First-principles data

1. cubic Ir3Ge7 (iridium germanide) in Im-3m, cubic, r2SCAN-relaxed structure: r2SCAN + Boltzmann transport with a constant relaxation time (remark: this method missed its lab check on Hall coefficients for a constant mean free path) ordinary RH at 295 K (low-field limit, negative if electron-like) 122 ×10⁻¹⁰ m³/C
2. an adlayer of atomic C on Co(0001), 0.85 nm² cell: RPBE//rev-vdW-DF2 (remark: not checked against measurements; the surface itself rearranges; lies above a mixture of thinner and denser layers in rev-vdW-DF2) mean reaction energy per adsorbate for forming the adlayer from CH4(g) and H2(g), at 7.1 nm⁻² 2.25 eV, mean reaction energy per adsorbate for forming the adlayer from CH4(g) and H2(g), at 9.4 nm⁻² 2.18 eV
3. amorphous oxide with a metal composition of In:Ga:Zn = 3:1:2, In atom (bonded to 5 O; to 6 O without the defect; 2.35 Å from the defect) at an O vacancy (charge 0; the missing O was bonded to 2 In and 1 Ga; nearest metals In at 1.7 Å, In at 2.3 Å, Ga at 2.4 Å, Ga at 3.1 Å and Zn at 3.5 Å): HSE06 on r2SCAN geometries (remark: such values missed their lab check, which had only other elements; a learned potential made the glass; it may ionize in a larger cell) ¹¹⁵In C_Q -285 MHz
4. NH2N on Ni(111): rev-vdW-DF2 (remark: this method missed its lab check) formation energy referenced to gas-phase NH3 and H2 0.98 eV
5. CHCCHCHCC* + O* → CCCHCHCC* + OH* on Mo(110): harmonic transition-state theory on optB88-vdW//rev-vdW-DF2 (remark: the same calculation in rev-vdW-DF2 missed its lab check on barriers) 200 °C forward rate constant per site at unit coverages, log10(k/s⁻¹) -6.2, 300 °C forward rate constant per site at unit coverages, log10(k/s⁻¹) -2.8, 400 °C forward rate constant per site at unit coverages, log10(k/s⁻¹) -0.4, log10 of the site-normalized backward rate constant in s⁻¹ at unit coverages, 300 °C 7.5
6. aqueous conversion of [AlF2(OH)(H2O)3] (octahedral, singlet) to [AlF2(OH)(H2O)] (tetrahedral, singlet), liquid water as the balancing species: LC-ωPBE-D3(BJ)/SMD//B3LYP-D4 with no outer waters (remark: not checked against measurements) ΔG°(25 °C) -13.3 kJ/mol
7. hexagonal La2O3 in P-3m1, Mn on La's site, net spin 4 μB at charge 0 and 5 μB at charge -1: DD-r2SCAN (remark: such values missed their lab check) vertical luminescence energy for conduction-band electron capture, initial defect charge 0 0.86 eV, vertical photoionisation energy for electron release from charge state -1 5.31 eV
8. B2 NiAl in Pm-3m: RPBE (remark: not checked against measurements) square of the Drude plasma energy, (ħω_p)² 48.7 eV²
9. aqueous Si-C bond breaking with water as the reactant (Si(OH)3-CH2SiH3 cluster for SiC or SiCO), no further explicit waters, etchant at 1 mol/L, direct path with no adduct: ωB97M-V/SMD//B3LYP-D4 (remark: this method missed its lab check) electronic energy ΔE of the prereaction complex referenced to the free reactants -21.2 kJ/mol, electronic energy of the transition state relative to the separated reactants (Si-O forms, Si-C breaks and H transfer) 176.6 kJ/mol, electronic energy of the product complex relative to the isolated reactants -94.9 kJ/mol
10. amorphous oxide with a metal composition of In:Ga:Zn = 1:1:2, In atom (bonded to 4 O; to 5 O without the defect; 2.91 Å from the defect) at an O vacancy (charge 0; the missing O was bonded to 3 In and 1 Zn; nearest metals In at 1.8 Å, Zn at 1.8 Å, In at 2.2 Å, In at 2.9 Å and Zn at 3.7 Å): r²SCAN (remark: not checked against measurements; a learned potential made the glass; with the core hole its sign may differ) initial-state In 1s binding energy relative to the average for indium in the defect-free film 0.85 eV, initial-state In 1s core-level binding energy shift relative to the same atom in the defect-free structure 0.45 eV
11. OH-terminated amorphous SiO2 (4.1 OH/nm²), reaction OH* + MeSO3H → O3SMe* + H2O (surface group's replacement), 1.45 nm² surface cell: transition-state theory on ωB97M-V//r2SCAN+rVV10 with a CCSD(T) cluster correction (remark: not checked against measurements; one patch of a glass that a learned potential made) decadic logarithm of the rate per available site in 1/s, from the gas phase over the barrier, at 1 Torr and 200 °C 0.2, decadic logarithm of the rate per available site in 1/s, from the gas phase over the barrier, at 1 Torr and 300 °C 0.0, decadic logarithm of the rate per available site in 1/s, from the gas phase over the barrier, at 1 Torr and 400 °C -0.2, log10[k(100 °C)/s⁻¹], starting from the adsorbed state -1.4, log10[k(200 °C)/s⁻¹], starting from the adsorbed state 1.2, log10[k(300 °C)/s⁻¹], starting from the adsorbed state 2.9
12. free pair of neutral chlorine and potassium atoms, lowest electronic state found, relative to the separated-atom limit: scalar-relativistic ωB97M-V (remark: not checked against measurements) interaction energy ΔE_int at 1.6 Å 8.846 eV, interaction energy ΔE_int at 1.8 Å 2.121 eV, interaction energy ΔE_int at 2 Å -1.539 eV, interaction energy ΔE_int at 2.2 Å -3.375 eV